First-principles data

When the reaction Ru(tmm)(CO)3 → Ru(tmm)(CO)2* + CO (Ru(tmm)(CO)3 = tricarbonyl(trimethylenemethane)ruthenium) at a full inhibitor layer of trimethoxy(propyl)silane (bound by Si(nPr)(OMe)3 + H* → SiC5H13O2* + CH4O; 2.0 per nm²), less one molecule per cell, on a-WO₃ with 4.1 OH/nm² (W native oxide model) (1.46 nm² periodic slab, gas held at 10 Pa) is calculated with transition-state theory on optB88-vdW//r²SCAN+rVV10 (remark: not checked against measurements; from a constrained structure, not a true saddle; one patch of a glass that a learned potential made; with estimated vibrations), the log10(k/s⁻¹) from the adsorbed state at 250 °C is -7.3.
When the reaction MoCl5 → MoCl4* + Cl* at a full inhibitor layer of butylphosphonic acid (bound by BuPO3H2 + OH* → PC4H10O3* + H2O; 5.4 per nm²), less one molecule per cell, on amorphous Al₂O₃ film surface with an areal OH density of 7.2/nm² (1.11 nm² periodic slab, gas held at 10 Pa) is calculated with transition-state theory on HSE06-D3(BJ)//r²SCAN+rVV10 (remark: not checked against measurements; an unconfirmed saddle; one patch of a glass that a learned potential made; the reference layer relaxed to a lower form; the slab has a lower form; with estimated vibrations), the log10(k/s⁻¹) from the adsorbed state at 400 °C is -3.7.
We ran transition-state theory on optB88-vdW//r²SCAN+rVV10 on the reaction O-[C4H12NSi]* + Ru(EtCp)2 → O-Ru(EtCp)* + [C4H12NSi]EtCp (Ru(EtCp)2 = bis(ethylcyclopentadienyl)ruthenium) at a full inhibitor layer of bis(dimethylamino)dimethylsilane (bound by SiMe2(NMe2)2 + H* → SiC4H12N* + C2H7N; 2.0 per nm²) on (0001) surface of β-Si₃N₄ with 6.0 OH and 6.0 NH groups per square nanometre (1.50 nm² periodic slab, gas held at 10 Pa) (remark: not checked against measurements; from a constrained structure, not a true saddle; the slab has a lower form; with estimated vibrations) and found that its log10(k/s⁻¹) from the adsorbed state at 250 °C is -65.5.
We ran transition-state theory on ωB97M-V//r²SCAN+rVV10 on the reaction O-[C3H9Si]* + Hf(MeCp)2Me(OMe) → O-Hf(MeCp)2(OMe)* + [C3H9Si]Me (Hf(MeCp)2Me(OMe) = methoxo(methyl)bis(methylcyclopentadienyl)hafnium) at a full inhibitor layer of (dimethylamino)trimethylsilane (bound by SiMe3(NMe2) + H* → SiC3H9* + C2H7N; 2.8 per nm²) on amorphous SiO2 with 4.1 OH per nm² (1.45 nm² cell, gas at 10 Pa) (remark: not checked against measurements; from a constrained structure, not a true saddle; one patch of a glass that a learned potential made; the slab has a lower form; with estimated vibrations) and found that its log10(k/s⁻¹) from the adsorbed state at 250 °C is -23.5.
We ran transition-state theory on optB88-vdW//r²SCAN+rVV10 on the reaction Ru(tmm)(CO)3 → Ru(tmm)(CO)2* + CO* (Ru(tmm)(CO)3 = tricarbonyl(trimethylenemethane)ruthenium) at a full inhibitor layer of butylamine (bound by BuNH2 → C4H10N* + ½ H2; 2.5 per nm²) on clean Ru(0001) surface (1.57 nm² periodic slab, gas held at 10 Pa) (remark: not checked against measurements; from a constrained structure, not a true saddle; the inhibitors move aside, over an unknown barrier; the rate leaves out the wait in a deeper state, so may be far too fast; the top may be a constrained point on the way into the layer; with estimated vibrations) and found that its log10(k/s⁻¹) from the adsorbed state at 250 °C is 1.0.
When the reaction O-[C3H9Si]* + Hf(NMe2)4 → O-Hf(NMe2)3* + [C3H9Si]NMe2 (Hf(NMe2)4 = tetrakis(dimethylamido)hafnium) at a full inhibitor layer of (dimethylamino)trimethylsilane (bound by SiMe3(NMe2) + H* → SiC3H9* + C2H7N; 2.5 per nm²) on amorphous HfO2 with 6.7 OH per nm² (1.19 nm² cell, gas at 10 Pa) is calculated with transition-state theory on rev-vdW-DF2//r²SCAN+rVV10 (remark: not checked against measurements; an unconfirmed saddle; one patch of a glass that a learned potential made; other bonds change too; with estimated vibrations), the log10(k/s⁻¹) from the adsorbed state at 250 °C is -8.2.
We ran transition-state theory on rev-vdW-DF2//r²SCAN+rVV10 on the reaction Ru(PhEt)(Et-chd) → Ru(PhEt)* + Et-chd* (Ru(PhEt)(Et-chd) = (1-ethyl-1,4-cyclohexadiene)(ethylbenzene)ruthenium) at a full inhibitor layer of pyridine (bound by pyridine → C5H4N* + ½ H2; 4.5 per nm²) on clean (100)-oriented TiN surface (1.78 nm² periodic slab, gas held at 10 Pa) (remark: not checked against measurements; a structure isn't fully relaxed; a surface atom is drawn up, over an unknown barrier; from a constrained structure, not a true saddle; its electronic state is in doubt; with estimated vibrations) and found that its log10(k/s⁻¹) from the adsorbed state at 250 °C is -54.6.
When the reaction [C2H5O]* + Ru(EtCp)2 → EtCp* + [C2H5O]Ru(EtCp) (Ru(EtCp)2 = bis(ethylcyclopentadienyl)ruthenium) at a full inhibitor layer of ethanol (bound by EtOH + OH* → C2H5O* + H2O; 4.5 per nm²), less one molecule per cell, on hydroxylated m-ZrO₂(1̄11) with 4.5 bridging OH/nm² (1.33 nm² periodic slab, gas held at 10 Pa) is calculated with transition-state theory on optB88-vdW//r²SCAN+rVV10 (remark: not checked against measurements; a higher saddle may lie on the way; from a constrained structure, not a true saddle; the constraint may raise the top; with estimated vibrations), the log10(k/s⁻¹) from the adsorbed state at 250 °C is -23.5.
We ran transition-state theory on rev-vdW-DF2//r²SCAN+rVV10 on the reaction Hf(NMe2)4 → Hf(NMe2)3* + NMe2* (Hf(NMe2)4 = tetrakis(dimethylamido)hafnium) at a full inhibitor layer of hexanethiol (bound by HexSH → C6H13S* + ½ H2; 6.1 per nm²), less one molecule per cell, on bare Cu(111) (1.48 nm² cell, gas at 10 Pa) (remark: not checked against measurements; a surface atom is drawn up, over an unknown barrier; from a constrained structure, not a true saddle; its electronic state is in doubt; with estimated vibrations) and found that its log10(k/s⁻¹) from the adsorbed state at 250 °C is -30.9.
When the reaction Ru(tmm)(CO)3 → C7H5O3Ru* + H* (by C-H scission, and then H2O leaves to the gas; Ru(tmm)(CO)3 = tricarbonyl(trimethylenemethane)ruthenium) at a full inhibitor layer of acetic acid (bound by AcOH + OH* → C2H3O2* + H2O; 5.7 per nm²), less one molecule per cell, on wurtzite-structure (B4) CoO(0001) with 5.7 bridging OH per nm², standing in for the native oxide of cobalt (1.40 nm² periodic slab, gas held at 10 Pa) is calculated with transition-state theory on HSE06-D3(BJ)//r²SCAN+rVV10 (remark: not checked against measurements; from a constrained structure, not a true saddle; the highest top is that of the by-product's leaving; the true top may be higher; with estimated vibrations), the log10(k/s⁻¹) from the adsorbed state at 250 °C is -7.3.
When the reaction MoCl5 → MoCl4* + Cl* at a full inhibitor layer of acetylacetone (enol) (bound by Hacac + OH* → C5H7O2* + H2O; 2.0 per nm²) on amorphous TiO₂ film surface with an areal OH density of 4.1/nm² (1.46 nm² periodic slab, gas held at 10 Pa) is calculated with transition-state theory on rev-vdW-DF2//r²SCAN+rVV10 (remark: not checked against measurements; from a constrained structure, not a true saddle; one patch of a glass that a learned potential made; the top may be a constrained point on the way into the layer; with estimated vibrations), the log10(k/s⁻¹) from the adsorbed state at 400 °C is 11.5.
When the reaction Hf(NEtMe)4 → Hf(NEtMe)3* + NEtMe* (Hf(NEtMe)4 = tetrakis(ethylmethylamido)hafnium) at a full inhibitor layer of (dimethylamino)trimethylsilane (bound by SiMe3(NMe2) → SiC5H14N* + ½ H2; 2.0 per nm²) on bare W(110) (1.48 nm² cell, gas at 10 Pa) is calculated with transition-state theory on rev-vdW-DF2//r²SCAN+rVV10 (remark: not checked against measurements; its electronic state is in doubt; the inhibitors move aside, over an unknown barrier; with estimated vibrations), the log10(k/s⁻¹) from the adsorbed state at 250 °C is -13.4.
We ran transition-state theory on optB88-vdW//r²SCAN+rVV10 on the reaction RuCp2 → C10H9Ru* + H* (by C-H scission; RuCp2 = bis(cyclopentadienyl)ruthenium) on Cu2O(100) with 5.6 bridging OH per nm² (a model of copper's native oxide) (1.43 nm² cell, gas at 10 Pa) (remark: r2SCAN+rVV10 missed its lab check on sticking probabilities; a higher saddle may lie on the way) and found that its log10(k/s⁻¹) from the adsorbed state at 250 °C is -1.9.
We ran transition-state theory on optB88-vdW//r²SCAN+rVV10 on the reaction O-H* + Hf(MeCp)2Me(OMe) → O-Hf(MeCp)2Me* + MeOH (Hf(MeCp)2Me(OMe) = methoxo(methyl)bis(methylcyclopentadienyl)hafnium) on amorphous Ta₂O₅ film surface with an areal OH density of 4.7/nm² (1.27 nm² periodic slab, gas held at 10 Pa) (remark: r2SCAN+rVV10 missed its lab check on sticking probabilities; one patch of a glass that a learned potential made; the adsorbed molecule has a nearly broken bond; the slab has a lower form; with estimated vibrations) and found that its log10(k/s⁻¹) from the adsorbed state at 250 °C is 6.5.
We ran transition-state theory on HSE06-D3(BJ)//r²SCAN+rVV10 on the reaction Si-H* + HfCp2Cl2 → Si-Hf(C5H5)Cl2* + CpH (HfCp2Cl2 = dichlorobis(cyclopentadienyl)hafnium) on Si(100)-(2×1), with one H on each dimer atom (1.18 nm² cell, gas at 10 Pa) (remark: r2SCAN+rVV10 missed its lab check on sticking probabilities; with estimated vibrations) and found that its log10(k/s⁻¹) from the adsorbed state at 250 °C is -7.8.
When the reaction Ru(tmm)(CO)3 → Ru(tmm)(CO)2* + CO (Ru(tmm)(CO)3 = tricarbonyl(trimethylenemethane)ruthenium) on amorphous MoO₃ with 4.1 × 10¹⁴ OH/cm² (model of Mo native oxide) (1.46 nm² periodic slab, gas held at 10 Pa) is calculated with transition-state theory on optB88-vdW//r²SCAN+rVV10 (remark: r2SCAN+rVV10 missed its lab check on sticking probabilities; a lower path may exist; its electronic state is in doubt; may be too low, as electrons probably enter the slab's coarsely sampled conduction band; one patch of a glass that a learned potential made; with estimated vibrations), the log10(k/s⁻¹) from the adsorbed state at 250 °C is -4.0.